First-principles data

Formula	Space group	Theory	Result
ordered In0.5Ga0.5Sn	P4/mmm, tetragonal	r²SCAN	Fermi-level DOS including spin-orbit effects 0.40 per eV per atom
ScRhPtGa	I-4m2, tetragonal	r²SCAN	Fermi-level DOS including spin-orbit effects 0.24 per eV per atom
SrAu3Sc4O12	Im-3, cubic	r²SCAN	Fermi-level DOS including spin-orbit effects 0.45 per eV per atom
La3Pt4Al4	Immm	r²SCAN	Fermi-level DOS including spin-orbit effects 0.45 per eV per atom; E_coh (SOC) 5.40 eV per atom
LaY3Pt2	Pmc2_1, orthorhombic	r²SCAN	Fermi-level DOS including spin-orbit effects 0.86 per eV per atom; E_coh (SOC) 5.36 eV per atom
LaAuZn2Ge	Imm2, orthorhombic	r²SCAN	Fermi-level DOS including spin-orbit effects 0.33 per eV per atom
Ba2Au3ZnGa4	P-4m2, tetragonal	r²SCAN	Fermi-level DOS including spin-orbit effects 0.53 per eV per atom
ordered W0.5Mo0.5	P-1, triclinic	r²SCAN	Fermi-level DOS including spin-orbit effects 0.43 per eV per atom
La4Pd3Au5	Pm	r²SCAN	Fermi-level DOS including spin-orbit effects 0.48 per eV per atom
Ca3Au8Ge3	C2/m, monoclinic	r²SCAN	Fermi-level DOS including spin-orbit effects 0.36 per eV per atom
Sr2PtSn	P2_1/m, monoclinic	r²SCAN	Fermi-level DOS including spin-orbit effects 0.24 per eV per atom
ZrPtSn	P6_3mc, hexagonal	r²SCAN	Fermi-level DOS including spin-orbit effects 0.14 per eV per atom
LaYPTe	R3m, rhombohedral	r2SCAN+rVV10	Fermi-level DOS including spin-orbit effects 0.56 per eV per atom
SrCuSn4	P21/m	r²SCAN	Fermi-level DOS including spin-orbit effects 0.43 per eV per atom
AuZn	I4_1/amd, tetragonal	r²SCAN	Fermi-level DOS including spin-orbit effects 0.18 per eV per atom
Cs3U3NpS8	R-3m	r2SCAN+rVV10	Fermi-level DOS including spin-orbit effects 0.27 per eV per atom
Fe2RuPt8	C2/m, monoclinic	r²SCAN	Fermi-level DOS including spin-orbit effects 0.82 per eV per atom; E_coh (SOC) 5.28 eV per atom
TaAl	Cmmm	r²SCAN	Fermi-level DOS including spin-orbit effects 0.31 per eV per atom; E_coh (SOC) 5.83 eV per atom
Rh3Pt3Sn2	Pmmm, orthorhombic	r²SCAN	Fermi-level DOS including spin-orbit effects 0.57 per eV per atom
Ba2Ag2Au4Al	I4/mmm, tetragonal	r²SCAN	Fermi-level DOS including spin-orbit effects 0.38 per eV per atom
Sc2SnC	R-3m	r²SCAN	Fermi-level DOS including spin-orbit effects 0.38 per eV per atom
NiPd12Au6	R-3, rhombohedral	r²SCAN	Fermi-level DOS including spin-orbit effects 0.79 per eV per atom
KTl2Cu2F7	I4/mmm, tetragonal	r²SCAN	Fermi-level DOS including spin-orbit effects 0.15 per eV per atom
CaLa2NiPt8	R-3m	r²SCAN	Fermi-level DOS including spin-orbit effects 0.60 per eV per atom; E_coh (SOC) 5.45 eV per atom